DFT results

| crystal | system | functional | shortest Au-Br distance (center to ligand) [Å] | longest Au-Br distance (center to ligand) [Å] | smallest Br-Au-Br angle [degrees] | largest Br-Au-Br angle [degrees] |
|---|---|---|---|---|---|---|
| gaseous AuBr3⁻ | doublet, anion of: gold tribromide | ωB97X-D3(BJ) | 2.429 | 2.525 | 99 | 161 |